Simulation summary

rev-vdW-DF2 run on CHC adsorbed on Al/Co-terminated CoAl(110), slab cell with a surface area of 0.91 nm² (remark: not checked against measurements; at best metastable in rev-vdW-DF2) finished: adsorbate formation energy averaged over the layer, 9.9 nm⁻², with chemical potentials set by CH4(g) and H2(g) = 3.49 eV
r2SCAN + transition-state theory with r2SCAN vibrations run on niobium trialuminide (Al3Nb) (I4/mmm), TiAl3-type (D0_22), 0.2 at.% Nb-rich (remark: this method missed its lab check on diffusion in compounds; leaves out a mechanism that could be faster; uses lower magnetic states in which it wasn't relaxed; a lower path may exist) finished: local Arrhenius slope −kB ∂ln D/∂(1/T) at 300 °C for net-transport, non-tracer D of Nb within the basal plane = 2.71 eV, log10 of the mass-transport (not tracer) diffusion coefficient of Nb in cm²/s at 100 °C in the basal plane = -40.7, log10 of the mass-transport (not tracer) diffusion coefficient of Nb in cm²/s at 300 °C in the basal plane = -28.0, log10 of the mass-transport (not tracer) diffusion coefficient of Nb in cm²/s at 400 °C in the basal plane = -24.4, D0 of Nb for net transport (not tracer), ⟂ c = 7e-05 cm²/s, activation volume for net-transport (non-tracer) diffusion of Nb in the basal plane = 0.81 atomic volumes
ωB97M-V/SMD//B3LYP-D4 run on transition state in the aqueous cleavage of the Ge-Te bond of GeH2(OH)-TeGeH3 (a cluster model of GeTe) by H3PO4, 3 further explicit waters, etchant at 1 mol/L, direct path with no adduct; at this point: Ge-O forms and Ge-Te breaks (remark: the vibrations don't confirm a saddle) finished: Wiberg bond index (WBI) for the Ge-Te bond to the departing group = 0.10, net atomic charge of the germanium centre from intrinsic atomic orbitals = 1.16 e, leaving Te atom charge (IAO) = -0.77 e, Wiberg index of the developing Ge···O bond = 0.62
PBEsol ΔSCF on r2SCAN+rVV10 geometries run on Ir(111), with a quarter layer of O in fcc hollows (2×2), Cl atom (bonded to Si) of intact adsorbed SiHCl3, coverage 0.98 per nm² (remark: its lab check passed, but had no case like this; partly dissociated, with a bond stretched by over 18%; at best metastable, as a reacted form is lower) finished: Cl 2p3/2 core-level binding energy relative to EF (calibrated against one experimental peak) = 197.91 eV